Simulation summary

We ran DFT-PBEsol on rhombohedral Ba2BiTaO6 (remark: doubtful: the cell is unstable against strain in DFT) and found that its elastic stiffness c11 is 20.05 GPa, its elastic stiffness c12 is 309.1 GPa, its elastic stiffness c13 is 94.18 GPa, its elastic stiffness c33 is 183.3 GPa and its elastic stiffness c44 is -215.9 GPa.

We ran MACE-MPA-0 (machine-learned potential) on MgPdO2 (space group R-3m) and found that its elastic stiffness c11 is 112.4 GPa, its elastic stiffness c12 is 185.0 GPa, its elastic stiffness c13 is 114.8 GPa, its elastic stiffness c33 is 223.2 GPa and its elastic stiffness c44 is -940.0 GPa.

When B2 TiRh (space group Pm-3m) is calculated with r²SCAN+rVV10 (remark: doubtful: the cell is unstable against strain in DFT), the elastic stiffness c11 is 154.3 GPa, the elastic stiffness c12 is 236.5 GPa and the elastic stiffness c44 is 63.00 GPa.

When MgRuP2 (space group R3m) is calculated with PET-OMat-S (machine-learned potential), the elastic stiffness c11 is 89.30 GPa, the elastic stiffness c12 is 97.98 GPa, the elastic stiffness c13 is 61.05 GPa, the elastic stiffness c33 is 94.57 GPa and the elastic stiffness c44 is -13.47 GPa.